DFT results

Q: What does HSE06 give for a V(In)× center (site 2 of 2) in ordered In₀.₅Ga₀.₅As (space group No. 146) (32-atom supercell)?
A: The theoretical width of the largest electronic gap close to E_F is 0.223 eV and the theoretical energy gap between occupied and unoccupied states is 0.000 eV.
Experiment gives In0.5Ga0.5As (alloy) a band gap of 0.8 eV (polycrystal, 100 K, direct, n = 5e16 to 2.5e18 cm-3, photoconductivity).

Q: What does HSE06 give for a V(Se)× center (site 3 of 3) in a sheet of GaIn₃Se₃S (32-atom supercell)?
A: The theoretical width of the largest electronic gap close to E_F is 1.740 eV and the theoretical energy gap between occupied and unoccupied states is 1.740 eV.

Q: What does vdW-DF2 give for a C(N) center in zinc titanium nitride (space group No. 122) (substituted fraction x = 1/16) (remark: doubtful)?
A: The theoretical width of the largest electronic gap close to E_F is 1.102 eV.

Q: What does r2SCAN+D4 give for a Se(Br) center in Tl₂O₂ClBr (space group No. 25) (substituted fraction x = 1/4)?
A: The theoretical width of the largest electronic gap close to E_F is 0.661 eV and the theoretical energy gap between occupied and unoccupied states is 0.661 eV.

Task: estimate the HSE06 result for Sb substituting for Pb in Sr2PbSnO6 (space group P21/c) (1 in 4).
Answer: theoretical width of the largest electronic gap close to E_F 2.073 eV and theoretical energy gap between occupied and unoccupied states 0.000 eV

Task: estimate the LDA result for ordered In₀.₂Al₀.₈P (space group No. 8).
Answer: theoretical width of the largest electronic gap close to E_F 1.420 eV and theoretical energy gap between occupied and unoccupied states 1.420 eV

Q: What does r2SCAN+rVV10 give for Al substituting for Mn in Mn2VPO7 (space group Cm) (1 in 8)?
A: The theoretical width of the largest electronic gap close to E_F is 0.550 eV and the theoretical energy gap between occupied and unoccupied states is 0.248 eV.

Task: estimate the HSEsol result for an Ag(Hf)× center in HfInAgS₄ (space group No. 74) (56-atom supercell).
Answer: theoretical width of the largest electronic gap close to E_F 0.891 eV, cell spin magnetic moment 1 μ_B and largest atomic spin magnetic moment 0.170 μ_B